Calculated properties

r²SCAN run on NbN (space group Fm-3m), in shear on (110) along [001], other stresses relaxed (remark: in r2SCAN the structure is unstable, or nearly so, even before it's strained) finished: d(Nb–N) of the most stretched bond at shear strain γ = 48.1% = 2.324 angstrom
HSE06 on r2SCAN geometries run on amorphous In-Ga-Zn-O (In:Ga:Zn = 2:3:1), O atom (neighbours Ga at 1.82 Å (which has 4 O), Ga at 1.88 Å (3 O), Ga at 1.90 Å (5 O); 2.89 Å from the defect) at an O vacancy with one H 2.3 Å away (charge 0; as H on metal; the missing O was bonded to 2 Ga and 1 Zn; the metals nearest to the vacant site are Ga at 1.6 Å, Zn at 2.6 Å, Ga at 2.9 Å, Zn at 3.4 Å and Ga at 3.4 Å) (remark: not checked against measurements; a learned potential made the glass; this form is never the stable one in HSE06) finished: A_iso(¹⁷O) = -67.0 MHz, principal ¹⁷O hyperfine coupling constant of smallest magnitude = -56.0 MHz, oxygen-17 principal hyperfine parameter A of intermediate magnitude = -56.6 MHz, ¹⁷O hyperfine principal value (largest in magnitude) = -88.3 MHz
r²SCAN run on polar orthorhombic (Pca21) ZrO2 with Sr on 3.12% of the cation sites and W on 3.12% of the cation sites, stress-free, one quasi-random Zr30SrWO64 cell, uniform polarization reversal through the tetragonal structure (remark: the same calculation in r2SCAN+rVV10 missed its lab check; real films switch at far lower fields) finished: intrinsic switching field from the maximum slope of the energy path, forward = 8.2 MV/cm, homogeneous-switching coercive field from the path's steepest slope, backward = 7.8 MV/cm
ωB97M-V//r2SCAN+rVV10 run on (100)-oriented AgCl surface, reaction Ag(Me2amd)* → Ag vacancy + Ag(Me2amd)(g) (Me2amd = N,N'-dimethylacetamidinate) at a top Ag atom (originally bonded to 4 Cl), surface area of 1.81 nm² per cell (remark: not checked against measurements; the whole slab distorted, so it may not be the real surface) finished: desorption energy (E_des) of the etch product = 3.27 eV
PBE0-D3(BJ)/SMD//B3LYP-D4 run on the aqueous cleavage of the Si-Ge bond of SiH2(OH)-GeH3 (a cluster model of SiGe) by HF2⁻ with NH4⁺, 3 further explicit waters, etchant at 1 mol/L, its parts already together, associative path (remark: this method missed its lab check; the change with temperature is unreliable; ωB97M-V's barriers for Ge and SiGe are far above those from measured etch rates) finished: log₁₀(k_TST/s⁻¹) per bond (80 °C, [preassociated etchant] = 1 M) = 3.6
HSE06 on r2SCAN geometries run on amorphous Ga-Zn mixed oxide with a molar Ga-to-Zn ratio of 1:1, Ga atom (bonded to 4 O; 2.61 Å from the defect) at interstitial H (charge -1; as H on metal; nearest metals Zn at 1.7 Å, Zn at 1.7 Å, Ga at 2.6 Å, Ga at 3.0 Å and Zn at 3.4 Å) (remark: such values missed their lab check; a learned potential made the glass; the structure isn't a minimum in HSE06; usually not the lowest form at this charge) finished: ⁷¹Ga C_Q = 9.9 MHz
PBEsol on HSE06 geometries run on nitrided SiO2 on the polar faces of 4H-SiC, O vacancy (charge 0; 4.3 Å into the amorphous SiO2 from the interface at the C face (000-1) of 4H-SiC; nearest its centre are Si at 1.3 Å, Si at 1.4 Å and O at 2.3 Å) in a stack (remark: atoms' shifts narrowly missed their lab check; one small model of the interface) finished: defect-induced initial-state Si 2p CLS of a single atom at 1.3 Å from the centre of the defect = -0.07 eV, defect-induced initial-state Si 2p CLS of a single atom at 1.4 Å from the centre of the defect = -0.09 eV, defect-induced initial-state O 1s CLS of a single atom at 2.3 Å from the centre of the defect = 0.08 eV, defect-induced initial-state O 1s CLS of a single atom at 2.4 Å from the centre of the defect = 0.09 eV, initial-state O 1s core-level shift (CLS) in binding energy due to the defect for a single atom at 2.5 Å from its centre (lower in value of 2 inequivalent sites there) = -0.02 eV, change in O 1s binding energy on introducing the defect (initial-state model, single atom, higher in value of 2 kinds of site 2.5 Å from the defect centre) = 0.05 eV
a mean-field microkinetic model on r2SCAN+rVV10//rev-vdW-DF2 (worse than guessing on published processes) run on TiCl4-then-SiH3N(CH3)2 thermal ALD of TiSi2 on Si/Ti-terminated C54 TiSi2(131) (a < b < c), doses: 10 Pa for 2 s then 100 Pa for 10 s, with 5 s purges (remark: this model missed its lab check; some by-products' volatility is assumed; saturation is unsure, as dense layers rebuild the surface; no growth of TiSi2, with solid C favoured; that may be false, as this functional puts deposition too far uphill) finished: net Si gain per ALD cycle at a substrate temperature of 200 °C = 0.00 atoms/nm², net Ti gain per ALD cycle at a substrate temperature of 200 °C = 0.00 atoms/nm², net Si gain per ALD cycle at a substrate temperature of 300 °C = 0.00 atoms/nm², net Ti gain per ALD cycle at a substrate temperature of 300 °C = 0.00 atoms/nm², net Si gain per ALD cycle at a substrate temperature of 400 °C = 0.00 atoms/nm², net Ti gain per ALD cycle at a substrate temperature of 400 °C = 0.00 atoms/nm²
r²SCAN run on W (space group No. 229), ordered alloy with sulfur at a site fraction x = 1/16 on the tungsten sublattice, charge-neutral W15S cell with P4mm symmetry, under [100] uniaxial tensile stress, remaining stresses zero (remark: the cell distorts with no load, and only one orientation of that was followed) finished: true axial stress σt under 1% tensile strain = 3.48 GPa, true axial stress σt under 2.5% tensile strain = 8.21 GPa, true axial stress σt under 5% tensile strain = 14.9 GPa, true axial stress σt under 7.5% tensile strain = 20.2 GPa, true axial stress σt under 8.8% tensile strain = 21.9 GPa, true axial stress σt under 10% tensile strain = 23.1 GPa
HISS run on anatase TiO2 (space group I41/amd), Mn on Ti's site, net spin 3 μB at charge 0 and 4 μB at charge -1 (remark: such values missed their lab check) finished: E(q = 0, Req of q = -1) − E(q = 0, Req of q = 0) = 1.24 eV, Huang–Rhys factor in charge state 0, starting from the geometry of charge state -1 = 20, accepting-mode phonon energy ħΩ for charge state 0, along the 0/-1 configuration coordinate = 56 meV, E(q = -1, Req of q = 0) − E(q = -1, Req of q = -1) = 1.29 eV, Huang–Rhys factor in charge state -1, starting from the geometry of charge state 0 = 22, accepting-mode phonon energy ħΩ for charge state -1, along the 0/-1 configuration coordinate = 54 meV
r2SCAN molecular dynamics run on SiO2(101) (α-cristobalite) with 4.9 single silanols/nm², post-modified with 0.6 HF/nm², recoil ejection of SiF from the surface, individual trajectory after a 27.94 eV surface-normal kick toward the vacuum on SiF as a whole, linked to the slab by 3 Si–O bonds, its Si located 3.13 Å below the uppermost atom, 1.63 nm² cell at 0 K finished: max. SiF restoring force = 12.59 eV/Å, outward normal displacement Δz of SiF at the force maximum = 0.95 angstrom, outgoing polar angle θ_out of SiF at the point of escape = 36 deg, lateral kinetic energy of SiF as it clears the surface = 0.98 eV, rovibrational kinetic energy of SiF as it clears the surface = 1.98 eV, kinetic energy Ek of the slab as the SiF comes free of the surface = 3.26 eV
PBEsol on HSE06 geometries run on wurtzite AlN (space group P63mc), Re on Al's site, charge +3, spin 1/2, about Cs symmetry, nucleus: N with 1 Re at 1.88 Å and 3 Al at 1.99 to 2.01 Å, 1.88 Å from the atom with the most spin finished: isotropic part of the nitrogen-14 hyperfine tensor = -0.81 MHz, nitrogen-14 anisotropic hyperfine parameter (A∥ − a)/2 = 4.40 MHz, e²Qq/h (¹⁴N) = -1.12 MHz, Voronoi atomic spin population ρ = 0.085 electrons